Simulation summary

KBi(IO3)3(OH) in P-1
functional: r2SCANh
high-frequency dielectric constant: 3.71
frequency of the lowest Γ-point optical mode: 51 cm^-1
max. Gamma-point phonon frequency (incl. LO/TO splitting): 3818 cm^-1

Na5Mn2AlF12 (sodium manganese aluminum fluoride) in P21/c
functional: HSE06, on the structure from r2SCAN+U
high-frequency dielectric constant: 1.96